Calculated properties

HfZrMoNi [P4mm, tetragonal]; BEEF-vdW; volume per atom 17.6 Å^3/atom
Sc2InN3 [Immm]; AM05; calculated E<sub>g</sub> 1.05 eV
Cd<sub>3</sub>S<sub>2</sub>Se [P6<sub>3</sub>mc, hexagonal]; WC (remark: doubtful: it includes the strain energy of another functional's geometry); E<sub>form</sub> -0.62 eV atom⁻¹
La<sub>3</sub>HF<sub>2</sub>Cl<sub>6</sub> [Cm, monoclinic]; HSE06+D3(BJ); isotropic shear modulus μ (Hill approximation) 19.31 GPa; Hill Young's modulus E<sub>H</sub> 49.02 GPa; highest Gamma-point phonon wavenumber of the calculated cell 1115 cm^-1; mixing energy relative to LaHCl<sub>2</sub> and LaFCl<sub>2</sub> in the R3m structure 0.286 meV per atom; Hill-averaged Poisson ratio 0.269
CrAuTe<sub>4</sub> [P2/m, monoclinic]; optPBE-vdW (remark: not the ground state); net magnetization 0.48 Bohr magnetons per atom
Sn3GeO8 [P-4m2], at 5 GPa; HSE06; calculated direct band gap 3.800 eV
Ag3ScIn2Te6 [C2]; PBEsol; lowest optical-branch frequency at the BZ center (negative for an imaginary mode) 26.11 cm^-1
Ba<sub>2</sub>BiNbO<sub>6</sub> [R-3, rhombohedral], under biaxial strain of +2% in the (0001) plane; r2SCAN; strain energy 9.047 meV per atom; average of the two in-plane principal stresses (tension taken as positive) 4.547 GPa